slab model of the monoclinic HfO2 (-111) surface (P21/c, free-standing, 6 cation layers), bare slab, 1 Mg_Hf + 1 V_O per 44 Å² cell, Mg in the 2nd cation layer
functional: r2SCAN+rVV10
remark: not checked against measurements
solution energy (taking up rock-salt MgO and giving off monoclinic HfO2): 1.888 eV per Mg
change in E_vac(dopant side) − E_vac(far side) due to doping: 0.17 eV